Calculated properties

[DFT (PBEsol)] monoclinic (P21/c) Hf0.5Zr0.5O2 with Sm on 6.25% of the cation sites and compensating vacancies on 1.56% of the O sites, stress-free, one quasi-random Hf15Zr15Sm2O63 cell: mean static relative permittivity at constant strain = 19.3, lowest principal static κ at fixed strain = 16.3, intermediate principal static κ at fixed strain = 19.8, largest principal static dielectric constant at fixed strain = 21.7
[DFT (PBEsol)] anatase TiO2 with 2 Ga for Ti and 2 Ta for Ti in 8 formula units, lowest arrangement found, stress-free, space group C2/m, the ideal anatase cell's axes a ≤ b, single domain at 0 K and fixed strain (remark: the same calculation in r2SCAN+rVV10 missed its lab check): Tr(ε_static)/3 = 32.3, static εr (E ∥ a) = 39.5, static permittivity εb = 37.7, zero-frequency relative permittivity for E ∥ c = 19.8
[DFT (LDA)] Ge-Ti co-doped m-Hf0.5Zr0.5O2 (P21/c), 3.12 cat% Ge and 3.12 cat% Ti, fully relaxed Hf15Zr15GeTiO64 supercell, one special quasi-random structure: mean static relative permittivity at constant strain = 19.1, lowest principal static κ at fixed strain = 15.6, intermediate principal static κ at fixed strain = 19.6, largest principal static dielectric constant at fixed strain = 22.0
[DFT (LDA)] La-Nb co-doped m-HfO2 (P21/c), 12.5 cat% La and 12.5 cat% Nb, fully relaxed Hf24La4Nb4O64 supercell, one special quasi-random structure: mean static relative permittivity at constant strain = 20.8, lowest principal static κ at fixed strain = 16.5, intermediate principal static κ at fixed strain = 21.7, largest principal static dielectric constant at fixed strain = 24.3
[DFT (LDA)] strontium-doped HfO2, monoclinic P21/c polymorph, 3.12% cation-site substitution, 1.56% of O sites vacant as compensation, lattice-matched to the polar phase's (001) plane under +2% biaxial strain, own minimum-energy orientation, cation disorder from a single Hf31SrO63 SQS (remark: not checked against measurements): mean static relative permittivity at constant strain = 17.4, static permittivity normal to the film at fixed strain, with its long axis in the film's plane and its twofold axis in the film's plane = 19.8, average ion-clamped dielectric constant ε∞ = 4.90, lowest principal static κ at fixed strain = 14.7, intermediate principal static κ at fixed strain = 17.7, largest principal static dielectric constant at fixed strain = 19.8
[DFT (LDA)] La/F co-substituted anatase TiO2 with 1 La on the Ti sublattice and 1 F on the O sublattice per 16 f.u., lowest arrangement found, stress-free, space group Pm, the ideal anatase cell's axes a ≤ b, single domain at 0 K and fixed strain (remark: the same calculation in r2SCAN+rVV10 missed its lab check; the cell is polar, so this may be a frozen ferroelectric's response): Tr(ε_static)/3 = 38.7, static εr (E ∥ a) = 47.1, static permittivity εb = 43.6, zero-frequency relative permittivity for E ∥ c = 25.2
[r2SCAN+rVV10] t-phase ZrO2 (space group P42/nmc) with 6.25 cation% Ce, lattice-matched to the polar phase's (111) plane under -2% biaxial strain, own minimum-energy orientation, cation disorder from a single Zr30Ce2O64 SQS (remark: this method missed its lab check; functionals disagree widely): mean static relative permittivity at constant strain = 45.6, static εzz at fixed strain, z along the film normal and the fourfold axis at about 55° to z = 62.2, lowest principal static κ at fixed strain = 19.2, intermediate principal static κ at fixed strain = 39.0, largest principal static dielectric constant at fixed strain = 78.6
[DFT (r2SCAN)] polar orthorhombic (Pca21) HfO2 with Er on 6.25% of the cation sites and compensating vacancies on 1.56% of the O sites, (111) film at +2% biaxial strain, one quasi-random Hf30Er2O63 cell (remark: not checked against measurements): mean static relative permittivity at constant strain = 25.1, εzz^S (static, z along the film normal) = 23.1, average ion-clamped dielectric constant ε∞ = 4.63, static relative permittivity εr along the long axis a at constant strain = 20.4, static relative permittivity εr along the b axis at constant strain = 26.6, clamped static relative permittivity along the polar axis c = 28.3
[DFT (r2SCAN)] aluminum-doped HfO2, monoclinic P21/c polymorph, 6.25% cation-site substitution, 1.56% of O sites vacant as compensation, lattice-matched to the polar phase's (001) plane under 0% biaxial strain, own minimum-energy orientation, cation disorder from a single Hf30Al2O63 SQS (remark: not checked against measurements): mean static relative permittivity at constant strain = 17.4, static εzz at fixed strain, z along the film normal, the long axis along z and the twofold axis normal to z = 14.9, average ion-clamped dielectric constant ε∞ = 4.47, lowest principal static κ at fixed strain = 14.6, intermediate principal static κ at fixed strain = 18.4, largest principal static dielectric constant at fixed strain = 19.2
[DFT (r2SCAN)] tetragonal (P42/nmc) ZrO2 with Si on 6.25% of the cation sites, clamped to the polar phase's (111) plane at 0% biaxial strain, in its own lowest orientation, one quasi-random Zr30Si2O64 cell (remark: the same calculation in r2SCAN+rVV10 missed its lab check; functionals disagree widely): mean static relative permittivity at constant strain = 62.6, static εzz at fixed strain, z along the film normal and the fourfold axis at about 55° to z = 47.6, lowest principal static κ at fixed strain = 19.6, intermediate principal static κ at fixed strain = 48.7, largest principal static dielectric constant at fixed strain = 119.6
[r2SCAN+rVV10] Pca2_1 HfO2:Al with 6.25% Al on the cation sublattice and 1.56% compensating plus 3.12% uncompensated V_O on the O sublattice, fully relaxed Hf30Al2O61 supercell, one special quasi-random structure (remark: not checked against measurements): mean static relative permittivity at constant strain = 21.3, average ion-clamped dielectric constant ε∞ = 5.00, static relative permittivity εr along the long axis a at constant strain = 18.8, static relative permittivity εr along the b axis at constant strain = 22.7, clamped static relative permittivity along the polar axis c = 22.3
[DFT (LDA)] rutile TiO2 with 1 Mg for Ti and 2 F for O in 8 formula units, lowest arrangement found, stress-free, space group C2/m, the ideal rutile cell's axes a ≤ b, single domain at 0 K and fixed strain (remark: the same calculation in r2SCAN+rVV10 missed its lab check; functionals disagree over twofold along one direction; undoped rutile TiO2 comes out much too soft): Tr(ε_static)/3 = 92.0, static εr (E ∥ a) = 94.6, static permittivity εb = 94.6, zero-frequency relative permittivity for E ∥ c = 86.9
[r2SCAN+rVV10] polar orthorhombic ZrO2 (space group 29) with cation-site Bi at 6.25% and compensating O vacancies on 1.56% of the O sublattice, fully relaxed Zr30Bi2O63 supercell, one special quasi-random structure: mean static relative permittivity at constant strain = 26.0, static relative permittivity εr along the long axis a at constant strain = 22.3, static relative permittivity εr along the b axis at constant strain = 27.2, clamped static relative permittivity along the polar axis c = 28.5
[DFT (LDA)] polar orthorhombic (Pca21) Hf0.5Zr0.5O2 with Bi on 18.8% of the cation sites and compensating vacancies on 4.69% of the O sites, stress-free, one quasi-random Hf13Zr13Bi6O61 cell (remark: the polar phase is strongly distorted): mean static relative permittivity at constant strain = 28.2, static relative permittivity εr along the long axis a at constant strain = 26.5, static relative permittivity εr along the b axis at constant strain = 29.1, clamped static relative permittivity along the polar axis c = 28.9
[DFT (LDA)] perovskite BaTiO3 with 2 Ti replaced by Sn in a supercell of 8 formula units, one quasi-random cell, stress-free, space group Cm, pseudocubic axes a ≤ b ≤ c, single domain at 0 K and fixed strain (remark: the same calculation in r2SCAN+rVV10 missed its lab check; the cell is polar, so this may be a frozen ferroelectric's response): Tr(ε_static)/3 = 50.3, static εr (E ∥ a) = 58.6, static permittivity εb = 58.6, zero-frequency relative permittivity for E ∥ c = 33.8
[DFT (LDA)] tetragonal (P42/nmc) HfO2:La with La at a cation-site fraction of 12.5% and compensating V_O at an O-site fraction of 3.12%, lattice-matched to the polar phase's (001) plane under -2% biaxial strain, own minimum-energy orientation, cation disorder from a single Hf28La4O62 SQS (remark: the same calculation in r2SCAN+rVV10 missed its lab check; the tetragonal cell is distorted, and is tetragonal only on average): mean static relative permittivity at constant strain = 30.5, static relative permittivity perpendicular to the film (constant strain, fourfold axis normal to the film) = 26.4, lowest principal static κ at fixed strain = 23.0, intermediate principal static κ at fixed strain = 25.5, largest principal static dielectric constant at fixed strain = 43.0
[DFT (r2SCAN)] monoclinic Hf0.5Zr0.5O2, space group P21/c, with Ge substituted on 6.25% of the cation sublattice, lattice-matched to the polar phase's (001) plane under -2% biaxial strain, own minimum-energy orientation, cation disorder from a single Hf15Zr15Ge2O64 SQS (remark: not checked against measurements): mean static relative permittivity at constant strain = 18.5, static εzz at fixed strain, z along the film normal, the long axis along z and the twofold axis normal to z = 15.7, average ion-clamped dielectric constant ε∞ = 4.71, lowest principal static κ at fixed strain = 15.5, intermediate principal static κ at fixed strain = 19.8, largest principal static dielectric constant at fixed strain = 20.2
[hybrid DFT (HSE06)] tetragonal (P42/nmc) ZrO2 with Ga on 12.5% of the cation sites and Ta on 12.5% of the cation sites, stress-free, one quasi-random Zr24Ga4Ta4O64 cell (remark: the same calculation in r2SCAN+rVV10 missed its lab check; the tetragonal cell is distorted, and is tetragonal only on average): mean static relative permittivity at constant strain = 44.1, lowest principal static κ at fixed strain = 18.4, intermediate principal static κ at fixed strain = 49.7, largest principal static dielectric constant at fixed strain = 64.2
[hybrid DFT (HSE06)] tetragonal P42/nmc Hf0.5Zr0.5O2 with Lu and Nb substituting 12.5% and 12.5% of the cations, respectively, fully relaxed Hf12Zr12Lu4Nb4O64 supercell, one special quasi-random structure (remark: the same calculation in r2SCAN+rVV10 missed its lab check): mean static relative permittivity at constant strain = 37.5, lowest principal static κ at fixed strain = 21.6, intermediate principal static κ at fixed strain = 43.4, largest principal static dielectric constant at fixed strain = 47.4
[DFT (PBEsol)] cation–anion co-doped tetragonal HfO2 (P42/nmc) with Ta on 6.25% of cation sites and N on 3.12% of anion sites, fully relaxed Hf30Ta2O62N2 supercell, one special quasi-random structure (remark: the same calculation in r2SCAN+rVV10 missed its lab check; the tetragonal cell is distorted, and is tetragonal only on average): mean static relative permittivity at constant strain = 32.8, lowest principal static κ at fixed strain = 19.4, intermediate principal static κ at fixed strain = 28.7, largest principal static dielectric constant at fixed strain = 50.4
[hybrid DFT (HSE06)] Sc-Nb co-doped m-ZrO2 (P21/c), 6.25 cat% Sc and 6.25 cat% Nb, fully relaxed Zr28Sc2Nb2O64 supercell, one special quasi-random structure: mean static relative permittivity at constant strain = 20.1, lowest principal static κ at fixed strain = 16.6, intermediate principal static κ at fixed strain = 21.0, largest principal static dielectric constant at fixed strain = 22.7
[DFT (r2SCAN)] Mo:HfO2, tetragonal P42/nmc, 6.25% cation-site substitution with 3.12% cation-site vacancies as charge compensation, fully relaxed Hf29Mo2O64 supercell, one special quasi-random structure (remark: the same calculation in r2SCAN+rVV10 missed its lab check; the tetragonal cell is distorted, and is tetragonal only on average): mean static relative permittivity at constant strain = 40.7, lowest principal static κ at fixed strain = 20.3, intermediate principal static κ at fixed strain = 43.1, largest principal static dielectric constant at fixed strain = 58.6
[DFT (PBEsol)] erbium-doped Hf0.5Zr0.5O2, monoclinic P21/c polymorph, 6.25% cation-site substitution, 1.56% of O sites vacant as compensation, lattice-matched to the polar phase's (111) plane under +2% biaxial strain, own minimum-energy orientation, cation disorder from a single Hf15Zr15Er2O63 SQS (remark: not checked against measurements): mean static relative permittivity at constant strain = 20.1, ε⊥ at constant strain (long axis ≈55°, twofold axis ≈55° to the film normal, normal within the obtuse monoclinic angle) = 20.5, average ion-clamped dielectric constant ε∞ = 5.20, lowest principal static κ at fixed strain = 17.0, intermediate principal static κ at fixed strain = 21.4, largest principal static dielectric constant at fixed strain = 21.9
[r2SCAN+rVV10] indium-doped HfO2, monoclinic P21/c polymorph, 6.25% cation-site substitution, 1.56% of O sites vacant as compensation, lattice-matched to the polar phase's (111) plane under 0% biaxial strain, own minimum-energy orientation, cation disorder from a single Hf30In2O63 SQS (remark: not checked against measurements; the monoclinic phase is strongly distorted): mean static relative permittivity at constant strain = 24.9, static permittivity normal to the film at fixed strain, with its long axis at about 55° to the film's normal, its twofold axis at about 55° to the film's normal and the normal within its acute angle = 20.6, average ion-clamped dielectric constant ε∞ = 4.53, lowest principal static κ at fixed strain = 15.2, intermediate principal static κ at fixed strain = 22.0, largest principal static dielectric constant at fixed strain = 37.4
[hybrid DFT (HSE06)] polar orthorhombic (space group No. 29) Hf0.5Zr0.5O2 co-substituted with Gd (6.25% of cation sites) and Ga (6.25% of cation sites) plus compensating O-site vacancies (3.12% of O sites), fully relaxed Hf14Zr14Gd2Ga2O62 supercell, one special quasi-random structure: mean static relative permittivity at constant strain = 24.6, static relative permittivity εr along the long axis a at constant strain = 19.8, static relative permittivity εr along the b axis at constant strain = 24.7, clamped static relative permittivity along the polar axis c = 29.4
[DFT (PBEsol)] baddeleyite-type (P21/c) ZrO2 with 12.5% Mo substitution and 6.25% charge-compensating vacancies, both as a share of cation sites, fully relaxed Zr26Mo4O64 supercell, one special quasi-random structure: mean static relative permittivity at constant strain = 22.8, lowest principal static κ at fixed strain = 18.3, intermediate principal static κ at fixed strain = 24.8, largest principal static dielectric constant at fixed strain = 25.5
[DFT (PBEsol)] polar orthorhombic Hf0.5Zr0.5O2 (space group 29) with cation-site Sr at 6.25% and compensating O vacancies on 3.12% of the O sublattice, (001) film, -2% epitaxial strain, one Hf15Zr15Sr2O62 SQS supercell (remark: not checked against measurements): mean static relative permittivity at constant strain = 23.1, εzz^S (static, z along the film normal) = 25.9, average ion-clamped dielectric constant ε∞ = 5.21, static relative permittivity εr along the long axis a at constant strain = 20.4, static relative permittivity εr along the b axis at constant strain = 22.9, clamped static relative permittivity along the polar axis c = 25.9
[r2SCAN+rVV10] polar orthorhombic HfO2 (space group 29) with cation-site Al at 12.5% and compensating O vacancies on 3.12% of the O sublattice, (001) film, 0% epitaxial strain, one Hf28Al4O62 SQS supercell (remark: not checked against measurements; a more distorted form of the stress-free polar phase is lower): mean static relative permittivity at constant strain = 23.4, εzz^S (static, z along the film normal) = 27.7, average ion-clamped dielectric constant ε∞ = 4.50, static relative permittivity εr along the long axis a at constant strain = 18.6, static relative permittivity εr along the b axis at constant strain = 23.9, clamped static relative permittivity along the polar axis c = 27.7
[DFT (LDA)] Ga/Cl co-substituted anatase TiO2 with 2 Ga on the Ti sublattice and 2 Cl on the O sublattice per 8 f.u., lowest-energy arrangement identified, zero stress, space group P21, ideal anatase setting with a ≤ b, monodomain, clamped (constant-strain) response at 0 K (remark: the same calculation in r2SCAN+rVV10 missed its lab check; the anatase cell is probably only metastable): Tr(ε_static)/3 = 23.9, static εr (E ∥ a) = 29.0, static permittivity εb = 29.0, zero-frequency relative permittivity for E ∥ c = 13.7
[DFT (LDA)] polar Pca2₁ HfO2 with cation-site fractions of 6.25% Lu and 6.25% Ta, fully relaxed Hf28Lu2Ta2O64 supercell, one special quasi-random structure: mean static relative permittivity at constant strain = 21.5, static relative permittivity εr along the long axis a at constant strain = 19.4, static relative permittivity εr along the b axis at constant strain = 23.9, clamped static relative permittivity along the polar axis c = 21.1
[DFT (PBEsol)] tetragonal (P42/nmc) Hf0.5Zr0.5O2:Mg with Mg at a cation-site fraction of 9.38% and compensating V_O at an O-site fraction of 4.69%, fully relaxed Zr15Hf14Mg3O61 supercell, one special quasi-random structure (remark: the same calculation in r2SCAN+rVV10 missed its lab check): mean static relative permittivity at constant strain = 34.6, lowest principal static κ at fixed strain = 21.6, intermediate principal static κ at fixed strain = 39.3, largest principal static dielectric constant at fixed strain = 43.0
[DFT (r2SCAN)] tetragonal (P42/nmc) ZrO2:Mg with Mg at a cation-site fraction of 6.25% and compensating V_O at an O-site fraction of 3.12%, fully relaxed Zr30Mg2O62 supercell, one special quasi-random structure (remark: the same calculation in r2SCAN+rVV10 missed its lab check): mean static relative permittivity at constant strain = 43.2, lowest principal static κ at fixed strain = 20.6, intermediate principal static κ at fixed strain = 48.5, largest principal static dielectric constant at fixed strain = 60.3